Simulation summary

When the reaction O-H* + HfCl4 → O-HfCl3* + HCl at a full inhibitor layer of (dimethylamino)trimethylsilane (bound by SiMe3(NMe2) + H* → SiC3H9* + C2H7N; 2.8 per nm²), less one molecule per cell, on amorphous SiO2 surface bearing 4.1 OH groups per nm² (1.45 nm² cell, gas at 10 Pa) is calculated with transition-state theory on r2SCAN+rVV10 (remark: not checked against measurements; one patch of a glass that a learned potential made; the slab has a lower form; with estimated vibrations), the base-10 logarithm of the product desorption rate constant in s⁻¹ at 250 °C is 11.6 and the base-10 logarithm of the reactive sticking coefficient, 250 °C is -2.0.